Computed values

formula & space group & system & functional & remark & result \\
\hline
B-tantala & C2/c, #15 & substitutional Bi on the Ta site & r²SCAN & this charge state isn't settled & Bader charge of the Bi atom (defect charge +2) 2.66 e \\
cadmium telluride & - & substitutional Bi on the Cd site & r2SCAN+rVV10 & - & Bader charge of the Bi atom (defect charge +1) 0.80 e \\
zinc blende boron arsenide & - & substitutional Bi on the B site & r²SCAN & - & Bader charge of the Bi atom (defect charge +2) 0.50 e; Bader charge of the Bi atom (defect charge +1) 0.51 e; Bader charge of the Bi atom (defect charge 0) 0.56 e \\
Al$_{7}$BN$_{8}$ & Cm, #8 & substitutional Bi on the Al site, ordered compound, not a random alloy, Wyckoff site 4b, 4 × N at d$_{avg}$ = 1.88 Å & r²SCAN & - & Bader charge of the Bi atom (defect charge +2) 1.93 e; Bader charge of the Bi atom (defect charge +1) 1.68 e; Bader charge of the Bi atom (defect charge 0) 1.49 e; Bader charge of the Bi atom (defect charge -1) 1.01 e; Bader charge of the Bi atom (defect charge -2) 0.68 e \\